{"formula": "monoclinic Ge2 S1 Sn2 Te3", "sg": "Pm", "xc": "DD-PBE0", "calculated max. energy gap near E_F [eV]": 0.665, "calculated energy separation between the highest filled and lowest empty states [eV]": 0.665}